{"compound": "calcium manganese gallium germanide Ca3MnGa3Ge2", "system": "(10-10)-oriented film, ≈12-Å-thick layer with the outermost Ca substituted by Mg, indices in the ordered crystal's lattice basis", "method": "DFT-PBEsol", "density of states N(E) averaged over approximately E_F ± 0.2 eV [states/eV per atom]": 0.497, "DOS spin polarization near E_F [%]": -28.89, "maximum local spin moment [Bohr magnetons]": 3.184}
{"compound": "SrRhO6I", "space_group": "P312, No. 149", "system": "Rh_i^×, periodic cell with 27 atoms", "method": "DFT-PBEsol", "calculated max. energy gap near E_F [eV]": 1.185, "calculated HOMO-LUMO energy gap ΔE_HL [eV]": 0.000}
{"compound": "Sb3Te2Se2", "space_group": "C2/m", "method": "DFT-PBEsol", "density of states N(E) averaged over approximately E_F ± 0.2 eV [states/eV per atom]": 0.391}
{"compound": "indium tantalum niobium oxide In2TaNbO8", "space_group": "P2, No. 3", "method": "DFT-PBEsol", "volume [Å³/atom]": 12.1}
{"compound": "Pt2S2SeTe", "space_group": "P3m1, No. 156", "system": "As_Te (site 2 of 2), substituted fraction x = 1/6", "method": "PET-OMat-S (machine-learned potential)", "remark": "doubtful: it includes the strain energy of another functional's geometry", "energy of substitution [eV]": 0.03}
{"compound": "Cd4S3Se", "space_group": "Pmmm, No. 47", "method": "SOGGA11", "calculated energy gap [eV]": 0.50}
{"compound": "Ge13Si", "space_group": "R3, No. 146", "method": "DFT-PBEsol", "E_f [eV/atom]": 0.00}
{"compound": "Mg2Pb5S5Se2", "space_group": "Cm", "system": "neutral Se vacancy (next to 6 Mg), 42-atom cell, from the pure elements", "method": "OFR2", "remark": "doubtful: it includes the strain energy of another functional's geometry", "defect formation enthalpy ΔH_f [eV]": 3.13}